DFT results

| crystal | space group | method | remark | top optical phonon [cm-1] |
|---|---|---|---|---|
| SiGe4C | No. 156 | HSEsol | without LO-TO splitting | 671 |